r²SCAN run on La2PdPtZn4 [Amm2, No. 38] finished: dNN(Pd–Zn) = 2.67 Å, dNN(Pt–Zn) = 2.68 Å, dNN(La–Pd) = 2.82 Å, dNN(La–Pt) = 2.84 Å
HSE run on LiAgMoCl6 [P-31c] finished: calculated Eg^dir = 1.16 eV
r²SCAN run on La8CoRuIr2 [P2/m] finished: average volume per atom = 32.4 A^3/atom
r²SCAN run on IrTaO4 [I4_1md, No. 109] finished: bulk/shear modulus ratio = 3.03, longitudinal sound velocity vL = 5.98 km s⁻¹, transverse speed of sound = 2.87 km s⁻¹, mean acoustic wave velocity = 3.22 km s⁻¹, Debye temperature (ΘD) = 427 K, minimum lattice thermal conductivity κ_min = 1.3 W/m-K
r²SCAN run on Ca8PN4 [F-43m] finished: interstitial electron count per f.u. = 0.55
r²SCAN+rVV10 shifted to the HSE06 gap run on (NH4)2S5 [P21/c] finished: n(0) = 2.07, optical dielectric constant = 4.29, refractive index at 589 nm = 2.17, birefringence Δn at long wavelengths = 0.186, birefringence at a wavelength of 589 nm = 0.243, Abbe value = 13
HSE run on Tl3TbBi2Se6 [C2/m] (remark: 4f levels left out) finished: calculated VBM–CBM gap = 1.20 eV
r²SCAN+rVV10 run on Na3Sr2US6 [C2/m, No. 12] finished: magnitude of the spin contribution to the uranium magnetic moment in the presence of SOC = 1.10 μB